HISS gives Al on Sc's site in cubic Sc2O3 in Ia-3 (on the Sc site with 6 O neighbours at a mean 2.12 Å, net spin 0 μB at charge 0 and 1 μB at charge -1) (remark: such values missed their lab check) a Franck–Condon relaxation energy in charge state 0 after a vertical transition from charge state -1 of 1.41 eV, a S (q = 0, from the q = -1 geometry) of 28, a 1D effective phonon energy ħΩ, charge 0, 0/-1 CCD of 46 meV, a 1D effective phonon energy ħΩ, charge -1, 0/-1 CCD of 43 meV and a free-to-bound emission linewidth at 0 K (hole capture in charge state -1) of 0.66 eV.
HSE06 predicts that P on Al's site in wurtzite AlN in P63mc (net spin 0 μB at charge 0 and 1 μB at charge -1) (remark: one charge is never the lowest (negative U); from an extrapolated curve; such values missed their lab check) has a Franck–Condon relaxation energy in charge state -1 after a vertical transition from charge state 0 of 1.59 eV and a S (q = -1, from the q = 0 geometry) of 39.
HSE06 gives the $\mathrm{Bi_{Ge}}$–$\mathrm{P_{Ge}}$ pair in germanium (Ge) (M$_{tot}$ = 1 μ_B at q = +1, M$_{tot}$ = 0 μ_B at q = 0) (remark: one charge is never the lowest (negative U); it has rearranged away from the named sites; from an extrapolated curve; such values missed their lab check) a Franck–Condon relaxation energy in charge state +1 after a vertical transition from charge state 0 of 0.65 eV and a Franck–Condon relaxation energy in charge state 0 after a vertical transition from charge state +1 of 0.44 eV.
DD-r2SCAN predicts that C on O's site in α-Al2O3 in R-3c (net spin 0 μB at charge +4 and 1 μB at charge +3) (remark: it has rearranged away from the named sites; the same atoms are lower as another defect; an unsure charge correction; such values missed their lab check) has a Franck–Condon relaxation energy in charge state +4 after a vertical transition from charge state +3 of 1.85 eV, a S (q = +4, from the q = +3 geometry) of 29, a 1D effective phonon energy ħΩ, charge +4, +4/+3 CCD of 57 meV, a Franck–Condon relaxation energy in charge state +3 after a vertical transition from charge state +4 of 2.06 eV, a S (q = +3, from the q = +4 geometry) of 31 and a 1D effective phonon energy ħΩ, charge +3, +4/+3 CCD of 62 meV.
HSE06 predicts that the $\mathrm{O_{i}}$–$\mathrm{O_{i}}$ pair in beta-silicon nitride (net magnetization 0 μB (q = 0), 1 μB (q = -1), metastable geometry for q = 0) (remark: such values missed their lab check) has a Franck–Condon relaxation energy in charge state 0 after a vertical transition from charge state -1 of 1.18 eV, a S (q = 0, from the q = -1 geometry) of 22, a 1D effective phonon energy ħΩ, charge 0, 0/-1 CCD of 47 meV, a Franck–Condon relaxation energy in charge state -1 after a vertical transition from charge state 0 of 1.16 eV, a S (q = -1, from the q = 0 geometry) of 22 and a 1D effective phonon energy ħΩ, charge -1, 0/-1 CCD of 46 meV.
DD-r2SCAN predicts that the $\mathrm{Si_{Zn}}$–$\mathrm{H_{i}}$ pair in zinc oxide (ZnO) (M$_{tot}$ = 1 μ_B at q = +2, M$_{tot}$ = 0 μ_B at q = +1) (remark: one charge is never the lowest (negative U); the pair isn't bound at some charges; such values missed their lab check) has a Franck–Condon relaxation energy in charge state +2 after a vertical transition from charge state +1 of 1.53 eV, a S (q = +2, from the q = +1 geometry) of 36, a 1D effective phonon energy ħΩ, charge +2, +2/+1 CCD of 41 meV, a Franck–Condon relaxation energy in charge state +1 after a vertical transition from charge state +2 of 1.35 eV, a S (q = +1, from the q = +2 geometry) of 24 and a 1D effective phonon energy ħΩ, charge +1, +2/+1 CCD of 55 meV.
r2SCAN gives $\mathrm{C_{O}}$ in magnesium oxide (MgO) (M$_{tot}$ = 1 μ_B at q = -1, M$_{tot}$ = 0 μ_B at q = -2) (remark: such values missed their lab check) a Franck–Condon relaxation energy in charge state -1 after a vertical transition from charge state -2 of 1.12 eV, a S (q = -1, from the q = -2 geometry) of 16, a 1D effective phonon energy ħΩ, charge -1, -1/-2 CCD of 64 meV, a Franck–Condon relaxation energy in charge state -2 after a vertical transition from charge state -1 of 1.12 eV, a S (q = -2, from the q = -1 geometry) of 15 and a 1D effective phonon energy ħΩ, charge -2, -1/-2 CCD of 65 meV.
r2SCAN gives Ag on Si's site in zinc-blende SiGe in F-43m (an ordered alloy, net spin 2 μB at charge -1 and 1 μB at charge -2) (remark: the spin is unsure; such values missed their lab check) a Franck–Condon relaxation energy in charge state -1 after a vertical transition from charge state -2 of 0.06 eV, a S (q = -1, from the q = -2 geometry) of 5.7, a 1D effective phonon energy ħΩ, charge -1, -1/-2 CCD of 11 meV, a Franck–Condon relaxation energy in charge state -2 after a vertical transition from charge state -1 of 0.07 eV, a S (q = -2, from the q = -1 geometry) of 5.2 and a 1D effective phonon energy ħΩ, charge -2, -1/-2 CCD of 14 meV.
HSE06 gives $\mathrm{Be_{Zr}}$ in baddeleyite (zirconium dioxide) (net magnetization 0 μB (q = 0), 1 μB (q = -1), metastable geometry for q = -1) (remark: it has rearranged away from the named sites; the same atoms are lower as another defect; one charge is never the lowest (negative U); from an extrapolated curve; such values missed their lab check) a Franck–Condon relaxation energy in charge state 0 after a vertical transition from charge state -1 of 3.00 eV and a Franck–Condon relaxation energy in charge state -1 after a vertical transition from charge state 0 of 3.95 eV.
HSE06 gives the $\mathrm{N_{O}}$–$\mathrm{V_{O}}$ pair in monoclinic gallium(III) oxide (on O bonded to 4 Ga at 2.01 Å on average and O bonded to 3 Ga at 1.87 Å on average, magnetization 1 μB per cell at charge +2 and 0 μB per cell at charge +1, not the lowest-energy form at charge +1) (remark: such values missed their lab check) a Franck–Condon relaxation energy in charge state +2 after a vertical transition from charge state +1 of 1.10 eV, a S (q = +2, from the q = +1 geometry) of 25, a 1D effective phonon energy ħΩ, charge +2, +2/+1 CCD of 38 meV, a Franck–Condon relaxation energy in charge state +1 after a vertical transition from charge state +2 of 1.12 eV, a S (q = +1, from the q = +2 geometry) of 25 and a 1D effective phonon energy ħΩ, charge +1, +2/+1 CCD of 39 meV.
HSE06 predicts that the $\mathrm{C_{Si}}$–$\mathrm{F_{O}}$ pair in α-quartz silica in #154 (net magnetization 0 μB (q = +1), 1 μB (q = 0), metastable geometry for q = +1) (remark: it has rearranged away from the named sites; such values missed their lab check) has a Franck–Condon relaxation energy in charge state +1 after a vertical transition from charge state 0 of 2.58 eV, a S (q = +1, from the q = 0 geometry) of 41, a 1D effective phonon energy ħΩ, charge +1, +1/0 CCD of 59 meV, a Franck–Condon relaxation energy in charge state 0 after a vertical transition from charge state +1 of 2.00 eV, a S (q = 0, from the q = +1 geometry) of 28 and a 1D effective phonon energy ħΩ, charge 0, +1/0 CCD of 67 meV.
r2SCAN predicts that $\mathrm{F_{O}}$ in bixbyite yttria (net magnetization 1 μB (q = 0), 0 μB (q = -1), metastable geometry for q = 0) (remark: it has rearranged away from the named sites; such values missed their lab check) has a Franck–Condon relaxation energy in charge state 0 after a vertical transition from charge state -1 of 0.77 eV, a S (q = 0, from the q = -1 geometry) of 18, a 1D effective phonon energy ħΩ, charge 0, 0/-1 CCD of 34 meV, a Franck–Condon relaxation energy in charge state -1 after a vertical transition from charge state 0 of 0.72 eV, a S (q = -1, from the q = 0 geometry) of 17 and a 1D effective phonon energy ħΩ, charge -1, 0/-1 CCD of 33 meV.